Q: What does hybrid DFT (HSE06) give for LiIn₂BiSeS (#44)?
A: The alloy formation enthalpy from the I4̄m2 parent compounds LiIn₂BiSe₂ and LiIn₂BiS₂ is 1.906 meV per atom.